Calculated properties

## orthorhombic Pb4S2SeTe [Pmmm]
SevenNet-0 (machine-learned potential) results
remark: doubtful: the cell and its end members may not have kept one structure
energy of mixing from Pb4S3Se and Pb4Te3Se in the Pmmm structure: 34.88 meV/atom